Compound & Space group & Method & Calculated band gap [eV] \\
\hline
CIN & P4/nmm, No. 129 & DSH & 7.45 \\
LiNbRuSi & F-43m, No. 216 & r2SCANh & 0.91 \\